Calculated properties

With TASK, we obtain for a thin film exposing the (10-10) face of AlCu2 (slab thickness ca. 11 Å, Miller indices {211} in the underlying cubic lattice, Pt substitution at the outermost Al positions) a WF of 4.52 eV.
With r²SCAN+SOC, we obtain for the (11-20) surface of NbTaTi2C3 (R3m, No. 160) (t_film = 4.6 Å) a WF of 3.54 eV.
With PBEsol, we obtain for the (100) surface of SrMgHfPt2 (I-4m2) (4.3 Å film) a WF of 3.08 eV.
With HISS, we obtain for the (001) surface of La4RhIn (C2/c) (11.2 Å film) a WF of 2.72 eV.
Calculations on the (100) surface of ZnHfMg (P4/nmm, No. 129) (t_film = 9.6 Å) with HSE06 yield a WF of 3.44 eV.
With BEEF-vdW, we obtain for the (010) surface of Nb5Al (Cmmm) (6.8 Å film) a WF of 4.93 eV.
Calculations on the (001) surface of rock-salt YS (Fm-3m) (13.6 Å film) with r²SCAN+SOC (remark: doubtful) yield a WF of 2.37 eV.
With PBEsol, we obtain for the (001) surface of Sn2In2Mg5 (C2/m, No. 12) (t_film = 6.2 Å) a WF of 3.87 eV.
With r²SCAN+D3(BJ), we obtain for the (110) surface of ScRuIn (I4mm) (4.7 Å film) a WF of 4.14 eV.
Calculations on the (11-20) surface of AlAuHf (P-6m2, No. 187) (t_film = 11.0 Å) with MS1 yield a WF of 4.49 eV.
Calculations on a thin film exposing the (001) face of Al2NiSc (thickness ~13 Å, Ga replacing the outermost Al atoms) with PBEsol yield a WF of 4.28 eV.
With HSE06, we obtain for a thin film exposing the (100) face of AlZnZr2 (thickness ≈ 11 Å, indexed as {110} in the underlying tetragonal cell, In substituted for the outermost Al) a WF of 4.00 eV.
With r²SCAN+rVV10, we obtain for the (110) surface of FeHfScMg (P4mm, No. 99) (t_film = 6.5 Å) a WF of 3.86 eV.
Calculations on the (010) surface of GaPd8Te2 (P-1, No. 2) (t_film = 12.0 Å) with HSE06 yield a WF of 4.64 eV.
With HSE12, we obtain for a (010) film of Ta3Al (about 10 Å thick (on the ordered crystal's own axes), with Ga for the outermost Al) a WF of 4.54 eV.
With MS-PBEl, we obtain for the (010) surface of Sn2Au2Sr (P2_1/m, No. 11) (t_film = 9.2 Å) a WF of 3.77 eV.
Calculations on the (001) surface of Ni2Mo (I4/mmm, No. 139) (t_film = 10.7 Å) with r²SCAN+rVV10 yield a WF of 4.26 eV.
With HSE06, we obtain for the (11-20) surface of LiSrZnF6 (P312) (7.7 Å film) a WF of 9.52 eV.
With r²SCAN, we obtain for the (100) surface of Al2ScSi (I-4m2, No. 119) (t_film = 7.7 Å) a WF of 3.86 eV.
Calculations on the (100) surface of Pt3CaP (I4mm, No. 107) (t_film = 8.0 Å) with PBEsol yield a WF of 4.04 eV.
Calculations on the (100) surface of Au3InAl (P21/m) (10.8 Å film) with r²SCAN-L (remark: doubtful: the cells may differ in a second way, such as a distortion that only some of them made, so their differences needn't come from the stated change) yield a WF of 4.29 eV.
Calculations on the (001) surface of SnInCu2 (Pmmn, No. 59) (t_film = 21.3 Å) with r²SCAN yield a WF of 3.98 eV.
With PBEsol, we obtain for the (100) surface of SrMgAgSn2 (I-4m2) (9.2 Å film) a WF of 3.56 eV.
Calculations on the (001) surface of NbNiSi (Pnma) (7.0 Å film) with r²SCAN yield a WF of 4.18 eV.
Calculations on a thin film exposing the (0001) face of RhIr3 (≈11-Å-thick layer) with SG4 yield a WF of 5.49 eV.
With PBEsol, we obtain for the (001) surface of Au4Ag3 (Immm) (10.0 Å film) a WF of 5.03 eV.
Calculations on the (101) surface of Zr5MnSb2 (I4/mcm) (12.2 Å film) with MS-PBEl (remark: doubtful) yield a WF of 3.36 eV.
With PBEsol, we obtain for the (10-11) surface of AlB2-type MgB2 (P6/mmm) (8.5 Å film) a WF of 3.59 eV.
Calculations on the (001) surface of RuMgO4 (P2_1/c, No. 14) (t_film = 7.5 Å) with WC yield a WF of 5.55 eV.
Calculations on the (101) surface of bct Sn (I4/mmm) (7.7 Å film) with MVS yield a WF of 4.01 eV. When Sn (I41/amd) is measured, the work function is 4.4 eV (W0 in W = W0 + alpha T, extrapolated to 0 K, thermionic emission).
With HSE06, we obtain for the (100) surface of Al3Cu7 (C2/m, No. 12) (t_film = 19.2 Å) a WF of 4.23 eV.
With HSE06, we obtain for the (100) surface of Pd2PtCo3 (C2/m, No. 12) (t_film = 10.9 Å) a WF of 4.46 eV.